Simulation summary

gas-phase oxidative addition Ir(hfac)(CO) + N2H4 → Ir(hfac)(NH2)2(CO), hfac: hexafluoroacetylacetonate | ωB97X-D3(BJ) | Ir Hirshfeld charge (product) 0.34 e